First-principles data

HSE06 gives TaRuCo [P6<sub>3</sub>/mmc] (remark: doubtful: the average over energy may be far from the value at the Fermi level itself, and can even change the other way) a N(E) within ~0.2 eV of E<sub>F</sub> of 0.299 states/eV per atom.

r2SCAN predicts that Hf2ReMn3 [R-3m] has a shear sound speed (polycrystalline) of 2.667 km s⁻¹ and an elastic-constant Debye temperature T<sub>D</sub> of 356.6 K.

PBEsol predicts that V<sub>2</sub>OH<sub>2</sub>F<sub>2</sub> [C2/c] (sheared by +3.6% between the [010] and [001] axes) has a computed VBM–CBM gap of 0.7 eV.

r²SCAN+D3(BJ)-ATM gives La2Rh3Hg [R-3m] a computed VBM–CBM gap of 0.0 eV.

HSE06 gives BiPbF<sub>7</sub> [P-1] (remark: doubtful: it includes the strain energy of another functional's geometry) a formation energy from the elements of -2.1 eV atom⁻¹.

AM05 predicts that TiVCSi [P-3m1] has a mean atomic volume of 12 Å^3/atom.

PBEsol gives Mo3Pt5 [Pbam] a formation energy from the elements of -0.2 eV atom⁻¹.

SevenNet-l3i5 (machine-learned potential) predicts that Ba<sub>2</sub>Y<sub>2</sub>O<sub>5</sub> [P2<sub>1</sub>/c] has a bulk elastic modulus of 43 GPa.